Calculated properties

HfTiS$_2$Se$_2$ (Cm, No. 8), free-standing 2D crystal, 2L by GGA-PBE (remark: doubtful) -> work function 5.49 eV
HfRh3 (Pm-3m), (111) surface, 4.5 Å film by r²SCAN -> work function 4.52 eV
CdSnS$_2$(110) slab (P4/mmm, No. 123), 11.1 Å slab by PBE+D3(BJ) -> work function 4.16 eV
CoCuAl2 (P4/mmm), (110) surface, 6.1 Å film by GGA-PBEsol -> work function 4.82 eV